Simulation summary

formula & symmetry & case & functional & remark & result & observed \\
\hline
AlFe6Ge & #187 & ferromagnetic & DFT-PBEsol & - & net magnetic moment μ 1.55 μB per atom & - \\
Cd3Mg3Se5Te & #156 & - & DFT (LDA) & doubtful: it includes the strain energy of another functional's geometry & formation energy from the elements -0.83 eV per atom & - \\
InB3AsPSb2 & #24 & - & HSE12s & - & computed band-gap energy 0.54 eV & - \\
IrKSe2 & #166 & - & optB88-vdW & - & atomic volume 23.0 Å3/atom & - \\
RuCoFeGe & #160 & - & PET-OMat-S (machine-learned potential) & - & configurational energy relative to the ordered P3m1 structure containing 33% unlike pairs 11.32 meV/atom & - \\
ZnTe & #181 & - & TASK & doubtful & CBM effective mass 0.11 mₑ & ZnTe (F-43m): electron mass = 0.124 m_e (conduction band edge) \\
Zr2NbB4 & Immm & - & DFT (r2SCAN) & doubtful: it includes the strain energy of another functional's geometry & formation energy from the elements -0.82 eV per atom & - \\
Mo2W3Ta3 & #35 & - & MACE-MPA-0 (machine-learned potential) & - & formation energy from the elements -0.05 eV per atom & - \\